Task: estimate the DFT-PBE result for AlSi3As (No. 9).
Answer: formation energy 0.0 eV atom⁻¹

Q: What does DFT-r2SCAN give for magnesium dimolybdate (MgMo2O7) (No. 14)?
A: The formation energy is -2.3 eV atom⁻¹.

Task: estimate the DFT-r2SCAN result for Y2ScTc2Si3 (No. 63).
Answer: formation energy -0.8 eV atom⁻¹

Task: estimate the rev-vdW-DF2 result for LiBiTe2 (No. 141).
Answer: formation energy -0.5 eV atom⁻¹

Q: What does r²SCAN+D4 give for MoPoO4(SeO3) (P3m1)?
A: The formation energy is -1.4 eV atom⁻¹.

Task: estimate the DFT-r2SCAN result for MgB8O6 (No. 166).
Answer: formation energy -1.7 eV atom⁻¹

Q: What does DFT-PBEsol give for Sc2ON (No. 141)?
A: The formation energy is -2.7 eV atom⁻¹.

Task: estimate the DFT-PBEsol result for Ti5Mo9P7 (No. 174).
Answer: formation energy -0.7 eV atom⁻¹

Task: estimate the DFT-r2SCAN result for RbLi2AcF6 (No. 123).
Answer: formation energy -3.7 eV atom⁻¹

Task: estimate the DFT-r2SCAN result for BaIn2Al2 (I4/mmm).
Answer: formation energy -0.4 eV atom⁻¹

Q: What does r²SCAN+rVV10 give for Ge7SiAs8Se8 (No. 43)?
A: The formation energy is -0.2 eV atom⁻¹.

Task: estimate the DFT-r2SCAN result for YHg3 (No. 221).
Answer: formation energy -0.4 eV atom⁻¹

Q: What does r²SCAN+rVV10 give for KBeB3C2 (No. 19)?
A: The formation energy is 0.0 eV atom⁻¹.

Q: What does DFT-r2SCAN give for barium thiocyanate (Ba(SCN)2) (No. 108)?
A: The formation energy is -0.5 eV atom⁻¹.

Q: What does DFT-r2SCAN give for Cs2(ClO4)I (I-42m)?
A: The formation energy is -0.9 eV atom⁻¹.

Q: What does DFT (LDA) give for Tc2H (No. 162)?
A: The formation energy is -0.2 eV atom⁻¹.